Simulation summary

## clean Ta(110), surface Ta atom (bonded to 10 Ta, and to 2 C and O of the adsorbate; level with the adsorbate-free surface's top heavy atom) beside the adsorbed product of the step Mo(CO)6 → Mo(CO)5* + CO*, surface coverage 0.81 nm⁻²
r2SCAN+rVV10 results
remark: the product may have lower forms
shortest bond length Ta-Ta: 2.78 Å
longest bond length Ta-Ta: 3.72 Å
shortest bond length Ta-C (to the adsorbate): 2.03 Å
longest bond length Ta-C (to the adsorbate): 2.20 Å
bond length Ta-O (to the adsorbate): 2.26 Å